Simulation summary

HSE06 predicts that Ba2SiS4 [Ama2, No. 40] has a computed minimum direct band gap of 4.33 eV.

PBE gives Nb2TaTi [Fm-3m, No. 225] an E_form of 0.04 eV atom⁻¹.

HSE06 gives BiTeF [P6_3mc, No. 186] a computed VBM–CBM gap of 1.64 eV.

r2SCAN gives Fe2SiP [Pmn21] (no spin) a shear modulus of 159 GPa and an E of 388 GPa.